First-principles data

PBEsol+DMFT run on TiCl₂ (space group Fmm2, orthorhombic), nanosheet, 1 ML finished: largest persistent d-electron local moment in the paramagnet = 0.000 μB, instantaneous d-shell moment (maximum over sites) = 1.546 μB